Task: estimate the rev-vdW-DF2 result for WCl<sub>5</sub> at Si-terminated WSi<sub>2</sub>(112) (tetragonal polymorph) precovered by 4.8 CH<sub>3</sub> per nm² (cell cross-section 1.24 nm^2) (remark: an adsorbed state may be short-lived).
Answer: largest W-Cl bond length inside the adsorbate 2.39 Å